{"formula": "Li2VBr4", "sg": "Cmmm", "xc": "r2SCAN+U shifted to the HSE06 gap", "refractive index for 589 nm light polarised parallel to the a-axis": 1.86, "n (E ∥ b, λ = 589 nm)": 1.87, "RI at 589 nm (along c)": 1.89}